First-principles data

formula  space group  theory  result
K2Ti4O9  C2/m  r2SCAN shifted to the HSE06 gap  long-wavelength refractive index 2.01; clamped-ion dielectric permittivity ε(∞) 4.03; index of refraction n for 589 nm light 2.06; Δn (long-wavelength limit) 0.093; optical birefringence at 589 nm 0.097; Abbe number 27
monoclinic Sr$_2$EuPtO$_6$  P2$_1$/c  DFT-r2SCAN  DOS(E$_F$) (with SOC) 0.57 per eV per atom
orthorhombic Nb$_2$O$_2$(SO$_4$)$_3$  Pna2$_1$  r2SCAN with spin–orbit coupling  spin splitting ΔE$_{VB}$ 0.00 meV; spin splitting of the conduction band 0.00 meV
NiPd3Zn2  Cmmm  DFT-r2SCAN  Ni–Pd nearest-neighbor distance 2.57 Å; Pd–Zn nearest-neighbor distance 2.59 Å
tetragonal MgCu$_4$Zn$_8$  I4/m  DFT-r2SCAN  copper 3d density of states at the Fermi energy per eV per copper atom 0.047; zinc 3d density of states at the Fermi energy per eV per zinc atom 0.006
monoclinic Sc$_8$RuAg$_2$  C2/m  DFT-r2SCAN  average Bader volume of Sc 14.3 Å^3; average Bader volume of Ru 43.7 Å^3; average Bader volume of Ag 39.0 Å^3
orthorhombic ScAsTe  Pnma  r2SCAN shifted to the HSE06 gap  calculated absorption onset energy minus bandgap 0.10 eV; lowest photon energy with direct absorption coefficient α$_{dir}$ ≥ 10 μm⁻¹ 1.13 eV; 589 nm absorption coefficient due to k-conserving transitions 47 per μm; η$_{max}$ of an ideal 0.5 μm thick solar cell (direct transitions only) 13.9 %
trigonal Ti$_3$VIr$_2$  P-3m1  DFT-r2SCAN  net magnetization 0.2 μB/atom
tetragonal DyTiGe  P4/nmm  DFT-r2SCAN  ε″ (interband, 3 eV) 12; ε″ (interband, 5 eV) 8.2
tetragonal YSc$_2$InC  P4/mmm  DFT-r2SCAN  R(450 nm) 56 %; R(550 nm) 51 %; R(633 nm) 44 %; R(650 nm) 43 %
triclinic C$_{12}$H$_{10}$ClN$_3$O$_4$  P-1  r2SCAN+rVV10  average net Bader charge per C atom 0.29 e; average net Bader charge per H atom 0.25 e; average net Bader charge per O atom -0.87 e; average net Bader charge per N atom -0.76 e; average net Bader charge per Cl atom -0.21 e
triclinic NaFe$_2$(HPO$_4$)(PO$_4$)  P-1  r2SCAN+U  density of states effective mass for electrons 0.76 mₑ; conduction-band effective DOS at 300 K 1.6e+19 per cm³; E(next same-spin CB) − E(lowest CB) 0.21 eV; separation between E$_c$↑ and E$_c$↓ 0.13 eV; valence-band density-of-states effective mass 22 mₑ; effective DOS N$_v$ (T = 300 K) 2.5e+21 per cm³
cubic Fr$_2$NaCdF$_6$  Fm-3m  DFT-r2SCAN  magnitude of the Cd spin magnetic moment with spin-orbit coupling 0.19 Bohr magnetons; spin contribution to the total magnetic moment with SOC 0.99 μB per formula unit
tetragonal ZrNbCu$_2$Si$_4$  P4mm  DFT-r2SCAN  unscreened Drude plasma frequency ħω_p 3.05 eV; minimum principal-axis bare plasma energy ħω_p,min 1.68 eV; lowest plasmon energy ħω_pl 18.82 eV; α$_s$ (opaque sample) 46 %; luminous transmittance of a 10 nm thick film 20 %; hyperbolic spectral bandwidth Δ(ħω) 0.06 eV
monoclinic C$_8$H$_5$ClN$_2$O$_2$  P2$_1$/c  r2SCAN+rVV10  principal EFG component V$_{zz}$ at the Cl site 35.2 ×10²¹ V/m²; asymmetry parameter of the electric field gradient at Cl 0.13; magnitude of the Cl quadrupole coupling constant 69.5 MHz; highest pure quadrupole resonance frequency of chlorine 34.8 MHz
ZrCr2CP  Cmcm  DFT-r2SCAN  net magnetization 0.1 μB/atom
orthorhombic CrAsS  Pca2$_1$  r2SCAN shifted to the HSE06 gap  RI at 589 nm (along a) 4.36; refractive index along the b axis at 589 nm 4.32; refractive index along the c axis at 589 nm 4.36
triclinic RbHfH$_2$Cl$_8$  P-1  r2SCAN+rVV10  net magnetization 0.1 μB/atom
Ta3V3Ir2  R32  DFT-r2SCAN  elastic stiffness C11 422 GPa; elastic stiffness C12 163 GPa; elastic stiffness C13 183 GPa; elastic stiffness C33 396 GPa; elastic stiffness C44 153 GPa; elastic stiffness C14 34.3 GPa
rhombohedral La$_3$YPt$_8$  R3m  DFT-r2SCAN  absorption cross section per unit volume of a small sphere in water from 400 to 700 nm 13 μm²/μm³; absorption cross section per unit volume of a small sphere in water from 700 to 1350 nm 4.2 μm²/μm³
Fr2PtI6  Fm-3m  DFT-HSE06  calculated min. direct gap 1.26 eV; calculated band gap including spin-orbit coupling 1.06 eV; calculated E$_g$^dir (with SOC) 1.29 eV
Ca2PdPt3As4  P-4m2  DFT-r2SCAN  spectral position of the reflectivity minimum 440 nm; reflectance at the dip 33 %
monoclinic Y$_4$AuBiSe$_2$  P2/m  r2SCAN+rVV10  heat of formation -1.5 eV atom⁻¹
orthorhombic CaP$_3$O$_9$  C222$_1$  DFT-r2SCAN  P–O nearest-neighbor distance 1.48 Å; Ca–O nearest-neighbor distance 2.40 Å